Calculated properties

Calculations on CoPtSn4 (R-3m) with DFT-r2SCAN yield a bandgap calculated with spin–orbit coupling (SOC) of 0.00 eV.

With DFT-HSE06, we obtain for YSc₄Sb₅ (Immm) a bandgap calculated with spin–orbit coupling (SOC) of 0.00 eV.